Calculations on Ni2InGa in Pmm2 with DFT (r2SCAN) yield a magnetization M of 0.0 μB per atom.
Calculations on B2Mg2O7Sr2 in R-3m with r2SCAN+rVV10 yield a magnetization M of 0.0 μB per atom.
With r2SCAN+rVV10, we obtain for CdCs2Sn in Cmcm a magnetization M of 0.0 μB per atom.
Calculations on BeS4Zn3 in P-43m with DFT (r2SCAN) yield a magnetization M of 0.0 μB per atom.
Calculations on Ba5O6Y in C2/m with DFT (r2SCAN) yield a magnetization M of 0.0 μB per atom.
With r2SCAN+rVV10, we obtain for Co4LaSb9Sn3 in P1 a magnetization M of 0.0 μB per atom.
Calculations on ordered Sn0.5Ge0.5Se in R3m with DFT (r2SCAN) yield a magnetization M of 0.0 μB per atom.
With DFT (r2SCAN), we obtain for Al4GaMo in C2221 a magnetization M of 0.0 μB per atom.
Calculations on MgNi3O6 in Cmmm with DFT (r2SCAN) yield a magnetization M of 0.0 μB per atom.
Calculations on Ba2O6SbSn in Fm-3m with r2SCAN+rVV10 yield a magnetization M of 0.0 μB per atom.
Calculations on GdNi2O4 in Fd-3m with DFT (r2SCAN) yield a magnetization M of 1.4 μB per atom.
Calculations on Fe2Ni in P-3m1 with DFT (r2SCAN) yield a magnetization M of 2.1 μB per atom.